Simulation summary

Crystal, Space group, Case, Method, Result
cubic VAg3Se4, P-43m, "neutral selenium-site vacancy, 32-atom supercell, referenced to the pure elements", hybrid DFT (HSE06), defect formation energy 1.8 eV
orthorhombic GaNi4Fe2Mn, Amm2, -, DFT (PBEsol), density of states within about 0.4 eV of the Fermi level 1.011 states/eV per atom; spin polarisation near the Fermi level -28.34 %; shear modulus (Hill average) 70.83 GPa; Young's modulus (Hill average) 187.2 GPa; highest zone-centre vibration of the computed cell 296.9 cm⁻¹; largest spin moment on one atom 2.931 μB